With mTASK, we obtain for Bi2SiN2O2 [P-3m1] (at the lattice parameters of Bi2CN2O2) a CBM effective mass of 0.71 m_0.
Calculations on YPdHg [P-62m] with GGA-PBEsol yield a volume per atom of 20.8 A^3/atom.
Calculations on Pt5Ag4 [I4/mmm] with r²SCAN yield a mass density of 16.21 g/cc, a mean nearest-neighbor separation of 2.810 Å, a unit-cell parameter a of 8.569 Å, a lattice parameter c of 3.925 Å and a ⟨d⟩ from the Pt site to its 12 NNs of 2.826 Å.
With MACE-MPA-0 (machine-learned potential), we obtain for CaTiAs2O8 [C2/m] a bulk modulus B0 of 63 GPa.
With GGA-PBEsol, we obtain for Sr3PbTi2O9 [P-3m1] a ΔEf of -2.74 eV/atom.
Calculations on Li5AsO5 [C2/m] with GGA-PBEsol (remark: doubtful) yield a hole eff. mass (directional harmonic avg.) of 1.826 m_0.
With r²SCAN, we obtain for MgPbZnSe3 [P6_3mc] (pressure: 6 GPa) a CBM effective mass of 0.54 m_0.
With HSE06+D3, we obtain for C3H12GaN [R3m] (pressure: 4 GPa) (remark: without LO-TO splitting) an ω_max(Γ) of 3169 cm^-1.
Calculations on Pd2AgCu3 [Fddd] with GGA-PBEsol yield a polycrystalline transverse sound velocity of 1.964 km/s and a ΘD (elastic) of 278.5 K.
Calculations on FeZnZr2O6 [R3] with GGA-PBEsol yield a volume per atom of 11.5 A^3/atom.
Calculations on Cs2LiMnCl6 [Fm-3m] with GGA-PBEsol yield a volume per atom of 24.8 A^3/atom.
Calculations on MnPt5 [Cmmm] with PBEsol+DMFT yield a computed E_gap of 0.00 eV.